DFT results

melt-quenched amorphous InGaZnO4 (quench rate 270 K/ps), O atom (bonded to 2 In and 2 Ga; 3.42 Å from the defect) at an O vacancy (charge +2; the missing O was bonded to 1 In, 1 Ga and 2 Zn; nearest metals In at 2.4 Å, Zn at 2.4 Å, Ga at 2.6 Å, Zn at 3.0 Å and Zn at 3.2 Å) | LAK on r2SCAN geometries (remark: such values missed their lab check; a learned potential made the glass; the sign means little, as η is near 1) | nuclear quadrupole coupling constant C_Q of ¹⁷O: 3.50 MHz